{"compound": "fluorinated MgO(111), with 13.1 bridging F per nm²", "system": "recoil ejection of MgF3 from the surface, outward-normal kick to the whole MgF₃ group incl. shared ligands, 3 Mg-O and 6 F-Mg bonds to the surface, Mg 0.96 Å below the highest atom, 0.91 nm² cell, 0 K, one trajectory, 19.11 eV recoil", "method": "r²SCAN molecular dynamics", "kinetic energy of MgF₃ along the surface normal at t = 8.02 fs [eV]": 16.73, "kinetic energy of MgF₃ along the surface normal at t = 16.02 fs [eV]": 13.25, "kinetic energy of MgF₃ along the surface normal at t = 25.92 fs [eV]": 10.31, "kinetic energy of MgF₃ along the surface normal at t = 36.05 fs [eV]": 8.60, "kinetic energy of MgF₃ along the surface normal at t = 47.77 fs [eV]": 7.25, "kinetic energy of MgF₃ along the surface normal at t = 61.13 fs [eV]": 6.02}